- amorphous Ga-Zn-O with Ga:Zn = 1:5, Zn atom (with a share of the trapped electrons; neighbours O at 1.95, 1.99 and 1.99 Å; nearest metal Zn at 2.38 Å; 2.07 Å from the defect) at an O vacancy (charge 0; the missing O was bonded to 5 Zn; nearest metals Zn at 1.9 Å, Zn at 2.0 Å, Zn at 2.1 Å, Zn at 2.4 Å and Zn at 2.6 Å): LAK on r²SCAN geometries (remark: such values missed their lab check; a learned potential made the glass) ⁶⁷Zn quadrupole coupling constant (C_Q) -14.9 MHz, electric field gradient asymmetry parameter 0.79